| compound | symmetry | case | method | remark | result |
|---|---|---|---|---|---|
| α-quartz germania | No. 152 | complex formed by an interstitial hydrogen atom and yttrium on the germanium site, charge +1, spin 1/2, about C1 symmetry, nucleus: Y with 7 O at 2.01 to 3.03 Å, part of the defect, 3.03 Å from the atom with the most spin | DD-PBE0 on HSE06 geometries | a lower, rearranged state exists; the isotropic part lacks core polarization | isotropic hyperfine constant a of yttrium-89 0.50 MHz; anisotropic ⁸⁹Y hyperfine parameter b (A∥ = a + 2b) -0.07 MHz |
| monoclinic gallium(III) oxide | - | complex formed by a vacancy on the oxygen sublattice and beryllium on the gallium site, charge +1, at a 4-fold site of Ga and a 3-fold site of O, Cs symmetry | RPBE at r²SCAN's lattice | - | average distance between the defect Be atom and 3 neighboring O atoms 1.563 Å |
| a-In-Ga-O (cation ratio In:Ga = 1:1) | - | Ga atom (bonded to 4 O; 2.36 Å from the defect) at interstitial H (charge -1; as a hydroxyl; nearest metals Ga at 2.4 Å, In at 2.7 Å, In at 2.8 Å, Ga at 3.0 Å and Ga at 3.1 Å) | r²SCAN | not checked against measurements; a learned potential made the glass; it may ionize in a larger cell; metals trap two of the electrons, and in HSE06 such forms are almost never as stable as charge +1; without the cell's charged background, about 0.2 eV higher per unit of positive charge; with the core hole its sign may differ | Ga 1s binding energy shift in the initial-state approximation, relative to the Ga mean in the pristine film 0.09 eV; Ga 1s binding energy shift in the initial-state approximation, relative to the same atom without the defect 0.47 eV |
| gas-phase addition reaction Rh[MeC(NMe)2](CO)₂ + CH₃OH → RhH[MeC(NMe)2](CH₃O)(CO)₂ | - | Me-amd: N,N'-dimethylacetamidinate | ωB97M-V//ωB97X-D3(BJ) | this method missed its lab check on activation energies | ΔH‡ (298 K, singlet path, vs. separated reactants) 174.6 kJ mol⁻¹ |
| gaseous InI3 | - | name: indium triiodide | binary-encounter-Bethe (BEB) theory on G0W0 levels//ωB97X-D3(BJ) | not checked against measurements | k_ion (Maxwellian electrons, k_BT = 2 eV) 1.1e-15 m³/s; k_ion (Maxwellian electrons, k_BT = 3 eV) 7.7e-15 m³/s; k_ion (Maxwellian electrons, k_BT = 5 eV) 4.3e-14 m³/s; k_ion (Maxwellian electrons, k_BT = 10 eV) 1.8e-13 m³/s |
| baddeleyite-type hafnia | - | complex formed by titanium on the hafnium site and tin on the hafnium site, charge +1, spin 1/2, about C1 symmetry, nucleus: Ti with 7 O at 1.89 to 2.24 Å, part of the defect, 2.06 Å from the atom with the most spin | r²SCAN on HSE06 geometries | transition-metal guests' couplings missed their lab check; the orbital term is left out, and may be large; in a test radical the isotropic part was over 25% off the all-electron value | ⁴⁷Ti anisotropic hyperfine coupling b (A∥ = a + 2b) -0.26 MHz |
| 2H-MoSe₂ (P63/mmc) substitutionally doped with iron to 6.7×10²⁰ cm⁻³ (4.17% of the molybdenum sites) | - | bulk layered crystal, periodic array of neutral dopants, at the undoped r2SCAN+rVV10 lattice, site symmetry mm2, no spin-orbit coupling | LAK on r²SCAN+rVV10 geometries | not checked against measurements; another form is close in energy, and other methods may prefer it | theoretical mean in-gap impurity-band position ⟨E_IB⟩ − E_VBM (minority spin) 0.90 eV; theoretical lower edge of the minority-spin impurity band in the gap relative to the VBM 0.75 eV; theoretical upper limit of the minority-spin band of impurity gap states above the valence-band maximum (VBM) 0.98 eV; minority-spin in-gap impurity band filling 0.0 %; Fe contribution to the minority-spin impurity band in the band gap 44 %; contribution from the neighbours of Fe to the impurity band in the band gap (minority spin) 6 % |
| sapphire (aluminum oxide) | - | tantalum on the aluminum site, charge +1, spin 1/2, about C1 symmetry, nucleus: Al with 6 O at 1.85 to 1.98 Å, 3.59 Å from the atom with the most spin | r²SCAN on HSE06 geometries | the isotropic part lacks core polarization | isotropic component of the aluminum-27 hyperfine interaction 16.8 MHz; ²⁷Al anisotropic hyperfine constant b (A∥ = a + 2b) 1.10 MHz |
| reaction ScCp2Cl* → ScCpCl* + (Cp)* on Al/Sc-terminated Al3Sc(111) precovered with 10.3 Sc per nm² | - | 2.03 nm² cell | harmonic transition-state theory on rev-vdW-DF2 | this method missed its lab check on clean surfaces' barriers; the program warned about an electronic state; an adsorbed state may be short-lived; it may split as it lands; DFT didn't follow the whole path; may be too fast, as any rise to the separated fragments isn't counted | log10 of the forward rate coefficient in s⁻¹ at 200 °C 9.8; log10 of the forward rate coefficient in s⁻¹ at 300 °C 10.4; log10 of the forward rate coefficient in s⁻¹ at 400 °C 10.8 |
| OH-terminated amorphous InGaZnO₄ (6.9 OH nm⁻²) | - | N atom (in C4H13HfN2O; bonded to 2 C and Hf, and to Ga of the surface) of the adsorbed product of the step O-Hf(NMe2)3* + H2O → O-Hf(NMe2)2(OH)* + HNMe2 (earlier: Hf(NMe2)4 binds at O-H and loses NMe2 as HNMe2), coverage 0.86 per nm² | r²SCAN on r²SCAN+rVV10 geometries | one small patch, and a learned potential made the glass; the surface is metastable, as it has a lower form; the product may have lower forms | initial-state Bader charge of N (no core hole) -1.28 e; atoms-in-molecules (AIM) charge on N with the core vacancy present and its charge counted -1.21 e; Bader electron gain ΔN of the adsorbate in response to core ionization (overestimates the transferred charge) 0.26 |
| substitutional Hf at the Ti site 2.8 Å below the Si/Ti-terminated C54-TiSi₂(131) surface | - | axes a < b < c | r²SCAN+rVV10 on rescaled rev-vdW-DF2 geometries | the same calculation in rev-vdW-DF2 missed its lab check on pure metals | Hf-for-Ti substitution energy vs. solid hafnium and titanium 0.31 eV; solute segregation energy (zero at the corresponding site 4.6 Å deep, negative where this site is more stable) -0.04 eV |
| Gd/F co-substituted polar orthorhombic Hf₀.₅Zr₀.₅O₂, Gd at 12.5% of the cation sublattice and F at 6.25% of the anion sublattice | - | stress-free, one quasi-random Hf14Zr14Gd4O60F4 cell, single domain, axis 1 the long one and 3 along the polarization as counted from fluorite | HSE | not checked against measurements | d33 -1.7 pm/V; d31 -3.6 pm/V; d32 -1.7 pm/V; d15 -3.3 pm/V; d24 6.4 pm/V; substrate-clamped piezoelectric response d33,f along c -3.30 pm/V |
| Ta₄N₅ | No. 87 | interstitial oxygen atom, most stable site, O next to 3 Ta and 4 N, O taken from H2O with release of H2 | r²SCAN | not checked against measurements | E_sol (no ZPE) 3.06 eV; solution energy E_sol including zero-point energy 2.87 eV |
| the reaction Al(N(CH3)2)2* + ZrCpCl3* → Al(N(CH3)2)2Cl* + ZrCpCl2* on Al-terminated D023-ZrAl3(110) | - | - | r²SCAN+rVV10//rev-vdW-DF2 | this method puts whole depositions too far uphill | reaction energy relative to isolated adsorbed species, without coadsorbate interactions -0.66 eV |
| otherwise clean GaAs(110) | - | reaction AsH3(g) + CH3* → AsH2* + CH4(g) (exchange with a surface group; the molecule's H atom bonds to the surface group's C atom, and the rest of the molecule stays on the surface) at a surface Ga atom, a neighbouring As bears H, 1.35 nm² cell | r²SCAN+rVV10 | - | TS distance between the H and C atoms that become bonded 1.44 Å; R(As-H) in the transition-state geometry, bond broken 1.81 Å; R(Ga-C) in the transition-state geometry, bond broken 2.16 Å; lower bound on the size of the imaginary frequency along the reaction coordinate at the TS 1148 cm^-1 |
| Si–O scission in SiO₂ by F⁻(aq) with NH₄⁺(aq) (cluster model: Si(OSiH₃)(OH)F-OSiH₃) | - | 3 further explicit waters, etchant at 1 mol/L, its parts already together, associative path | ωB97M-V/C-PCM//B3LYP-D4 | this method missed its lab check; in ωB97M-V/SMD it lies below a neighboring minimum, so is no barrier from that side | free energy of the Si–F bond-forming transition state TS1 relative to the isolated reactants at 25 °C 25.8 kJ mol⁻¹; free energy of the second transition state (2 hydrogen transfers) with respect to the isolated reactants at 25 °C 55.4 kJ mol⁻¹ |